Computed values

Q: What does r2SCAN+rVV10 give for initially clean InP(110) after adsorption of 0.7 O atoms per nm² (1.47 nm² surface cell) (remark: this coverage is unstable against its neighbours, or a lower structure was missed; this method missed its lab check on level shifts)?
A: The modification-induced vacuum level shift, measured against the potential deep inside the slab is 0.25 eV.

Q: What does HSE06 ΔSCF give for an O atom (bonded to 4 Hf at 2.11 to 2.66 Å; 2.2 Å from the defect's centre; 1.7 Å into the amorphous HfO2 from the SiO2/HfO2 interface nearest the channel's upper face) at an O vacancy (charge +2; 3.5 Å into the amorphous HfO2 from the SiO2/HfO2 interface nearest the channel's upper face) in a stack of HfO2 on Si(110) with an interfacial SiO2 layer (remark: atoms' shifts narrowly missed their lab check; one small model of the interface; includes a wider rearrangement of the stack; atoms move off their sites; the defect has rebonded away from its first site; includes this model's interface dipole)?
A: The O 1s BE shift vs. the mean BE inside defect-free a-SiO2 on the channel's top surface is -0.79 eV.

Task: estimate the rev-vdW-DF2//r2SCAN+rVV10 result for the ligand transfer F* + Al(CH3)3 → CH3* + AlF(CH3)2, which hands CH3 to a top Hf atom (originally bonded to 6 F) on amorphous HfF4 (1.39 nm² cell) (remark: r2SCAN+rVV10 missed its lab check on barriers; a higher saddle may lie on the way; a lower path may exist; a more strongly bound state lies off this path; one site of one small amorphous model).
Answer: overall barrier height with desorption, max(Ej − Ei) for state j after state i 1.49 eV

Q: What does HISS give for the oxygen vacancy (V_O) with adjacent aluminum-for-hafnium substitution (2 Al for 2 Hf) near the interface of amorphous In2O3 with amorphous HfO2 (2.0 Å from interface 1 on the amorphous HfO2 side) (remark: one site in one model; a metastable level in HSE06; a nearby site is lower; a lower state of another sort isn't counted; includes a wider rearrangement of the stack; the same calculation in HSE06 missed its lab check)?
A: The Fermi level above the amorphous In2O3 VBM at which charge states +1 and 0 have equal formation energy is 1.89 eV.

Task: estimate the r2SCAN result for an O atom (bonded to 2 Ga and 2 Zn; 2.45 Å from the defect) at an O vacancy (charge +2; the missing O was bonded to 4 Ga; nearest metals Ga at 2.0 Å, Ga at 2.1 Å, Ga at 2.3 Å, Ga at 2.4 Å and Ga at 3.6 Å) in Ga-Zn-O in the amorphous phase (Ga:Zn at. ratio 5:1) (remark: such values missed their lab check; a learned potential made the glass; the sign means little, as η is near 1).
Answer: NQCC C_Q for ¹⁷O 3.75 MHz and asymmetry ηQ of the quadrupole coupling tensor 0.98

Task: estimate the PBEsol ΔSCF on r2SCAN geometries result for the La_Hf–Nb_Hf pair in monoclinic HfO2 (#14) (charge 0, atom: O with 1 Nb at 1.87 Å, 1 Hf at 2.17 Å and 1 La at 2.32 Å, 1.9 Å from the defect) (remark: such values missed their lab check).
Answer: O 1s binding energy shift with respect to the corresponding site in the pristine bulk 0.14 eV and ΔEB(O 1s) relative to the perfect-crystal O site average -0.10 eV

Task: estimate the rev-vdW-DF2 result for the CC(O)O adsorbate on Rh(100) (remark: this method missed its lab check).
Answer: ΔEf (vs. CH4(g), H2O(g), H2(g)) 3.10 eV

Q: What does r2SCAN give for W_Ga near the a-Al2O3/a-InGaZnO4 interface (z = 0.6 Å into a-InGaZnO4 (z = 0 at interface 2), bonding neighbors: 5 O) (remark: one site in one model; one charge is only metastable; the glass itself may hold the carrier; an unsure charge correction)?
A: The Fermi level above the amorphous InGaZnO4 VBM at which charge states +2 and +1 have equal formation energy is 2.35 eV.